First-principles data

Calculations on OsF3⁺ formation from gas-phase OsOF3 (e⁻ + OsOF3 → OsF3⁺ + O + 2e⁻) with B2GP-PLYP-D3(BJ)//ωB97X-D3(BJ) (remark: not checked against measurements) yield a thermochemical onset at 0 K of 15.24 eV.
With r2SCAN, we obtain for a Ga atom (bonded to 5 O; 3.79 Å from the defect) at an O vacancy holding two H (charge 0; as two H on metals; the missing O was bonded to 4 Ga; nearest metals Ga at 1.6 Å, Ga at 2.1 Å, Ga at 2.3 Å, Ga at 2.3 Å and Ga at 3.2 Å) in amorphous In-Ga oxide (In:Ga = 1:2) (remark: such values missed their lab check; a learned potential made the glass) a ⁷¹Ga quadrupolar coupling constant C_Q of -14.5 MHz and a quadrupolar asymmetry parameter η_Q of 0.81.
Calculations on a native silicon interstitial in 4H-SiC (4H polytype, charge -1, spin 1/2, about C1 symmetry, nucleus: Si with 4 C at 1.83 to 1.90 Å, 2.76 Å from the atom with the most spin) with HSE06 (remark: this charge is never the stable one; the isotropic part lacks core polarization) yield an isotropic hyperfine constant a(²⁹Si) of -21.0 MHz and a b(²⁹Si) (A∥ = a + 2b) of -1.49 MHz.
With PBE0-D3(BJ)//ωB97X-D3(BJ), we obtain for the gas-phase dissociation CF → C + F (remark: not checked against measurements) a bond dissociation energy D_0 of 5.75 eV.
Calculations on a metal with a share of the trapped electrons at an O vacancy holding one H (charge -1; with two electrons trapped on metals) in amorphous indium-zinc oxide (2:1 In:Zn) with LAK ΔSCF on r²SCAN geometries (remark: not checked against measurements; a learned potential made the glass; without the cell's charged background, about 0.2 eV higher per unit of positive charge; most sites may ionize in a larger cell; some sites aren't minima in HSE06; most sites include a lasting rearrangement of the glass; most sites are probably less stable than at charge +1) yield an average In 3d binding energy shift for 4 sites occupied by In, with respect to the In average in the defect-free film of -0.35 eV, a minimum In 3d core-level binding-energy shift over 4 In sites (relative to the In mean in the defect-free film) of -0.48 eV and a maximum ΔE_B(In 3d) over 4 In-occupied sites, referenced to the mean for In in the defect-free film of -0.21 eV.
Calculations on a 3-atom Co cluster on single-layer hexagonal BN (unreacted with the surface) with r²SCAN+rVV10 (remark: this method missed its lab check) yield an energy of the heaped or upright form less the flat-lying form of -0.28 eV.
With rev-vdW-DF2, we obtain for the reaction BF* → B* + F* on Rh(111) a breaking B-F bond distance at the TS of 2.33 Å, a transition-state imaginary-mode wavenumber with immobile slab atoms, sign dropped of 152 cm⁻¹, a net charge on the adsorbate at the saddle point (Bader partitioning) of -0.14 e and a ZPE(TS) − ZPE(reactant state) of -0.04 eV.
With r²SCAN + SOC, we obtain for HfNiGa (space group P-62m) (r2SCAN structure) a resistivity–mean free path product for transport along a, constant-λ approximation of 267 ×10⁻¹⁶ Ω m², a ρ₀λ product along c (constant mean free path approximation) of 8.84 ×10⁻¹⁶ Ω m² and a ρλ product (constant mean free path, from the direction-averaged conductivity) of 24.9 ×10⁻¹⁶ Ω m².
With optB88-vdW//rev-vdW-DF2, we obtain for the reaction Ru(hfac)* + O* → Ru(CF3C(O)CC(CF3)O)* + OH* on Ru(0001) (hfac: hexafluoroacetylacetonate) (remark: this method puts whole depositions too far uphill) a reaction energy relative to isolated adsorbed species, without coadsorbate interactions of 0.58 eV.
Calculations on a surface O atom (bonded to H and 2 Zr; 0.1 Å above the adsorbate-free surface's top heavy atom) beside reacted acetic acid (split into C2H3O2 (on Zr) and H (on O)) on bare monoclinic ZrO2(-111) (coverage 0.75 per nm²) with r²SCAN ΔSCF on r²SCAN+rVV10 geometries (remark: its lab check passed, but had no case like this; other products may be lower) yield an O 1s core-electron binding energy (CEBE) from the adsorbate-free substrate's vacuum level on a scale anchored to one measured line of 536.60 eV, an O 1s binding energy shift relative to the substrate peak of 1.45 eV, an initial-state contribution to the O 1s core-level shift relative to the substrate peak of 0.20 eV and a final-state component of the O 1s CLS (referenced to the substrate line) of 1.25 eV.
Calculations on a complex of a native oxygen interstitial and aluminum at the lanthanum position in A-type La2O3 (in its lowest form at each charge) with r2SCAN (remark: the pair may not be bound; not checked against measurements) yield a P_min (q = 0), lowest principal value of the elastic dipole tensor P_ij (P > 0 for expansion) of -13.0 eV, an intermediate eigenvalue of the elastic dipole tensor in charge state 0 (positive for lattice expansion) of -7.0 eV and a P_1 in the 0 charge state (elastic dipole principal values ordered P_1 ≥ P_2 ≥ P_3, positive for dilatation of the crystal) of 2.6 eV.
With HSE06 on r²SCAN geometries, we obtain for a Zn atom (bonded to 5 O; to 4 O without the defect; 2.46 Å from the defect) at interstitial H (charge -1; as a hydroxyl; nearest metals Zn at 2.5 Å, Ga at 2.5 Å, In at 2.6 Å, Zn at 2.6 Å and Zn at 2.9 Å) in a-InGaZnO (In:Ga:Zn = 1:3:6) (remark: such values missed their lab check; a learned potential made the glass; metals trap two of the electrons, and in HSE06 such forms are almost never as stable as charge +1; includes a lasting rearrangement of the glass) a ⁶⁷Zn quadrupole coupling C_Q (eQV_zz/h) of -8.3 MHz.
Calculations on a free-standing HfO2 slab (parent phase: polar orthorhombic Pca21, orientation: (010), cation layers: 6) (polar axis c, with 2 HCl taken up on each face per 26 Å² cell) with LDA on r²SCAN+rVV10 geometries (remark: not checked against measurements) yield a surface energy (mean of both faces, relative to the crystal and free HCl at 0 K) of -0.55 J/m2, a ΔE vs. bulk m-phase (P21/c) and free HCl at 0 K of -100.6 meV per cation, an energy of the uncleaved crystal above the bulk monoclinic phase (space group P21/c) of 48.6 meV per cation and a ΔE_ads per HCl vs. the bare slab (exothermic if negative) of -2.198 eV.
Calculations on an O vacancy holding one H (charge 0; as H on metal; the missing O was bonded to 3 In; nearest metals In at 2.0 Å, In at 2.3 Å, In at 2.5 Å, In at 3.0 Å and In at 3.5 Å) in a-InGaZnO (In:Ga:Zn = 3:2:1) with r2SCAN (remark: not checked against measurements; a learned potential made the glass; it may ionize in a larger cell; this form is never the stable one in HSE06) yield a standard deviation of the full EPR spectrum due to In, Ga and H hyperfine splittings of 311.7 mT, a second-moment width √M_2 of the full In, Ga and H ESR hyperfine envelope omitting the nucleus with the largest share of M_2 of 170.9 mT and a normalized participation ratio of the spin density (~170-atom cell) of 0.060.
Calculations on the reaction Mo(Cp)* + O* → Mo(cyclo[CCHCHCHCH])* + OH* on Mo(110) with harmonic transition-state theory on optB88-vdW//rev-vdW-DF2 (remark: the same calculation in rev-vdW-DF2 missed its lab check on barriers; the barrier may be far too high, as the path may not begin at the reactant's lowest pose) yield a lg(k_f/s⁻¹) at 200 °C, site-normalised, unit coverages of -2.5, a lg(k_f/s⁻¹) at 300 °C, site-normalised, unit coverages of 0.2, a lg(k_f/s⁻¹) at 400 °C, site-normalised, unit coverages of 2.1 and a log10 of the backward rate constant in site⁻¹ s⁻¹ at 300 °C and unit coverages of 7.3.
With r²SCAN+rVV10, we obtain for free-standing monolayer h-BN with a Stone-Wales defect and one adsorbed Ni atom (at the transition state for passing through) (remark: the atom heals the defect) a deformation energy, E_def, of the 2D sheet of 2.56 eV.
With optB88-vdW//r²SCAN+rVV10, we obtain for WF6 adsorbed on a full inhibitor layer of acetic acid (bound by AcOH + NH2* → C2H3O2* + NH3; 4.3 per nm²) on a-Si3N4 slab terminated by NH2 (4.3 nm⁻²) and NH (4.3 nm⁻²) (1.16 nm² cell) (remark: not checked against measurements; one patch of a glass that a learned potential made; the slab has a lower form) an E_ads of the molecule (negative = bound) of -0.56 eV.
Calculations on a neutral Sb atom on Si's site in clean 2×1 two-atomic-layer Ge film on Si(001) (2.36 nm² cell) with RPBE//r²SCAN+rVV10 (remark: r2SCAN+rVV10 missed its lab check; may include the trapping of the dopant's carrier) yield a ΔE_seg (L9 → L3, trough site between dimer rows), <0 favourable of -0.47 eV, a segregation energy from layer 9 to layer 4 (between dimer rows), negative if favorable of -0.35 eV, a ΔE(9→4) under a dimer row, negative when favorable of -0.19 eV and a segregation energy from layer 9 to layer 6, negative if favorable of -0.17 eV.
With HSE06 on r²SCAN geometries, we obtain for an O vacancy holding one H (charge 0; as H on metal; the missing O was bonded to 2 In and 2 Zn; nearest metals In at 1.8 Å, In at 2.2 Å, Zn at 2.3 Å, Zn at 2.5 Å and Ga at 4.0 Å) in amorphous InGaZnO4 of low density (5.24 g/cm³) (remark: not checked against measurements; a learned potential made the glass; this form is never the stable one in HSE06) a standard deviation of the full EPR spectrum due to In, Ga and H hyperfine splittings of 454.8 mT, a second-moment width √M_2 of the full In, Ga and H ESR hyperfine envelope omitting the nucleus with the largest share of M_2 of 101.3 mT and a normalized participation ratio of the spin density (~170-atom cell) of 0.041.
With r2SCAN, we obtain for slip by [001] on (110) in Sn (space group I41/amd) a Burgers vector magnitude of the slip of 3.188 Å.
With HSE06 ΔSCF on r²SCAN+rVV10 geometries, we obtain for a C atom (bonded to 3 H and C; one of 3 alike) of intact adsorbed tBuOH on Al2O3 (amorphous, 7.2 surface OH per nm²) (coverage 0.90 per nm²) (remark: not checked against measurements; one small patch, and a learned potential made the glass; the surface is metastable, as it has a lower form) a core-level C 1s binding-energy shift (relative to C bonded to 3 H and C in gaseous tBuOH) of 0.38 eV.
With r²SCAN+rVV10, we obtain for a top Zr atom (originally bonded to 6 F) carrying 1 I (the surface has 1 F fewer) on (100)-oriented β-ZrF4 surface (1.54 nm² cell) a Bader charge of the Zr atom of 2.70 e, an outward displacement Δz of the zirconium atom of 0.01 Å, a shortest zirconium–surface bond length of 2.02 Å and a number of remaining Zr–surface bonds of 5.
Calculations on a surface Cu atom (bonded to 9 Cu, and to Br of the adsorbate; level with the adsorbate-free surface's top heavy atom; one of 4 alike) beside intact adsorbed AlBr3 on adsorbate-free Cu(111) (coverage 1.14 per nm²) with PBEsol ΔSCF on r²SCAN+rVV10 geometries (remark: its lab check passed, but had no case like this) yield a Cu 2p3/2 core-level binding energy relative to E_F (calibrated against one experimental peak) of 932.56 eV and a Cu 2p3/2 binding energy shift relative to the substrate peak of -0.25 eV.
With HISS, we obtain for a complex of a gallium vacancy defect and arsenic at the nitrogen position in α-GaN (net spin 1 μB at charge -2 and 0 μB at charge -3) (remark: such values missed their lab check) a relaxation energy in charge state -2, from the equilibrium geometry of charge state -3 of 0.56 eV, a Huang–Rhys factor in charge state -2, starting from the geometry of charge state -3 of 14, an effective mode energy in charge state -2, one-dimensional -2/-3 configuration coordinate of 32 meV, a relaxation energy in charge state -3, from the equilibrium geometry of charge state -2 of 0.57 eV, a Huang–Rhys factor in charge state -3, starting from the geometry of charge state -2 of 15 and an effective mode energy in charge state -3, one-dimensional -2/-3 configuration coordinate of 31 meV.
With r²SCAN on r²SCAN+rVV10 geometries, we obtain for intact adsorbed HfI4 on Ir(111), with a quarter layer of O in fcc hollows (2×2) (coverage 0.98 per nm²) (remark: partly dissociated, with a bond stretched by over 18%; at best metastable, as a reacted form is lower; a bond of the surface opens) a work function of the adsorbate-covered surface of 5.48 eV.
With r²SCAN+rVV10, we obtain for the etch step SOCl2(g) → Cl (on 1 Mg) + SOCl (on 2 Mg and 1 O) (SOCl2 breaking its S-Cl bond) on bare (100)-oriented MgO substrate (1.41 nm² cell) (remark: not checked against measurements; a lower path may exist) a reaction barrier measured from the adsorbed initial state of 0.72 eV, a transition-state energy minus the sum of the isolated reactant energies of -0.07 eV, an activation energy of the reverse reaction of 1.39 eV and an overall forward barrier (maximum energy rise between any two states in reaction order) of 0.72 eV.
Calculations on MoO2Cl2 adsorbed on a full inhibitor layer of (dimethylamino)trimethylsilane (bound by SiMe3(NMe2) → SiC5H14N* + ½ H2; 2.0 per nm²), less one molecule per cell, on clean cobalt (0001) surface (1.47 nm² cell) with rev-vdW-DF2//r²SCAN+rVV10 (remark: not checked against measurements) yield an E_ads of the molecule (negative = bound) of -2.48 eV.
Calculations on a pair of neutral Sc and In atoms in vacuum (lowest electronic state found) with scalar-relativistic r²SCAN yield a HOMO eigenvalue at an interatomic distance of 0.3 Å of -3.50 eV, a HOMO eigenvalue at an interatomic distance of 0.35 Å of -3.00 eV, a HOMO eigenvalue at an interatomic distance of 0.4 Å of -3.42 eV, a HOMO eigenvalue at an interatomic distance of 0.45 Å of -3.50 eV, a HOMO eigenvalue at an interatomic distance of 0.5 Å of -3.35 eV and a HOMO eigenvalue at an interatomic distance of 0.6 Å of -3.91 eV.
Calculations on the reaction Si3H8(g) + H* → Si2H5* + SiH4(g) (exchange with a surface group; the molecule's Si atom gives one of its own H atoms to the leaving group, and takes the surface's) at a surface Ge atom on H-terminated Ge(110) (1.36 nm² cell) with r²SCAN+rVV10 yield a TS distance between the Si and Ge atoms that become bonded of 3.29 Å, a distance between Si and H at the transition state, the shorter of two bonds the reaction forms of 1.57 Å, a TS bond distance Si-H, longer of the two bonds formed in the reaction of 2.12 Å, a TS bond length of the Si–Si bond that is cleaved of 2.89 Å, a R(Si-H) in the transition-state geometry, bond broken of 1.76 Å and a R(Ge-H) in the transition-state geometry, bond broken of 1.58 Å.
With PBE0-D3(BJ), we obtain for gaseous IrCp(CO)(SMe2) a closest Ir-C separation between the central atom and its ligands of 1.809 Å, a longest iridium-carbon distance from centre to ligand of 2.289 Å, a R(Ir-S), central atom-ligand of 2.249 Å, a partial charge on the central Ir from IAO population analysis of 0.42 e and a Bader charge of the central Ir atom of 0.38 e.
With r²SCAN+rVV10, we obtain for Hf(OMe)4 adsorbed on TiN(111), with a full layer of O in the places of the next N, and H on one O in three (coverage 1.08 per nm², intact) (remark: not checked against measurements; an idealized termination; counts from the monomer, though the vapour can be largely dimers) a binding energy to the surface (negative if bound) of -2.30 eV.
With scalar-relativistic ωB97M-V, we obtain for a neutral Ge atom interacting with a second neutral Ge atom in vacuum (lowest electronic state found, head-on collision, by centre-of-mass energy) (remark: not checked against measurements) a closest-approach distance at 1000 eV of 0.581 Å and a closest-approach distance at 3000 eV of 0.4048 Å.